Simulation summary

crystal, case, functional, remark, Bader charge of the attacked B [e], Bader charge of the leaving O [e], Bader charge of the molecule's Cl [e], Bader charge of the transferred H [e]
borophosphosilicate glass with three B and two P to 14 Si (modelled as Si28B6P4O75), "reaction B-O + HCl → B-Cl + H-O of one molecule with one B-O bond, at one 1.35 Å bond picked as typical, with the attacked B bonded to 3 O, and the leaving O to 1 B and 1 Si at an angle of 142° to the bond, with the molecule beside it, before it reacts", r2SCAN+rVV10, the glass is a bond-switching model, 2.43, -1.62, -0.31, 0.33